Computed values

Task: estimate the PBEsol ΔSCF on r2SCAN+rVV10 geometries result for a surface Mo atom (bonded to H and 10 Mo, and to Si of the adsorbate; level with the adsorbate-free surface's top heavy atom; one of 2 alike) beside reacted SiH4 (split into SiH (on Mo) and 3 × H (on Mo)) on clean Mo(110) surface (θ = 0.89 nm⁻²) (remark: its lab check passed, but had no case like this; other products may be lower).
Answer: binding energy of the Mo 3d5/2 photoemission line (zero at the Fermi level, calibrated using one measured line) 227.67 eV and Mo 3d5/2 relative binding energy (substrate line set to zero) -0.23 eV